DFT results

TiP3O9 in Cc was studied in HSE, where its theoretical direct gap Eg^dir equals 3.08 eV.
Within HSE, CuHP2O6 in #15 is found to have a theoretical direct gap Eg^dir of 3.95 eV and a bandgap calculated with spin–orbit coupling (SOC) of 3.80 eV.
potassium lithium chromium chloride (KLiCrCl6) in #5 was studied in r2SCAN+U+rVV10, where its theoretical direct gap Eg^dir equals 0.22 eV.
silver gallium sulfide (Ag9GaS6) in #1 was studied in HSE, where its theoretical direct gap Eg^dir equals 0.91 eV and its bandgap calculated with spin–orbit coupling (SOC) equals 0.87 eV.
Na6Po2O in #164 was studied in HSE, where its theoretical direct gap Eg^dir equals 1.60 eV, its bandgap calculated with spin–orbit coupling (SOC) equals 0.94 eV and its theoretical SOC-corrected minimum direct gap equals 0.94 eV.
thallium copper fluoride (TlCuF5) in #15 was studied in r²SCAN, where its theoretical direct gap Eg^dir equals 1.20 eV and its bandgap calculated with spin–orbit coupling (SOC) equals 1.15 eV.
Within r²SCAN, YAgGe2S6 in #15 is found to have a theoretical direct gap Eg^dir of 1.89 eV.
C5H4N2O2 in #62 was studied in HSE, where its theoretical direct gap Eg^dir equals 4.02 eV and its bandgap calculated with spin–orbit coupling (SOC) equals 3.94 eV.
lead vanadium fluoride (PbVF5) in #87 was studied in r2SCAN+U, where its theoretical direct gap Eg^dir equals 1.04 eV and its bandgap calculated with spin–orbit coupling (SOC) equals 1.00 eV.
Within r²SCAN, lithium yttrium nickel germanide (LiYNiGe) in #216 is found to have a theoretical direct gap Eg^dir of 1.09 eV.
Within HSE, strontium osmium oxide (SrOsO5) in #9 is found to have a theoretical direct gap Eg^dir of 3.01 eV, a bandgap calculated with spin–orbit coupling (SOC) of 2.76 eV and a theoretical SOC-corrected minimum direct gap of 2.88 eV.
Within HSE, TlZnAsO4 in #4 is found to have a theoretical direct gap Eg^dir of 4.72 eV, a bandgap calculated with spin–orbit coupling (SOC) of 4.48 eV and a theoretical SOC-corrected minimum direct gap of 4.59 eV.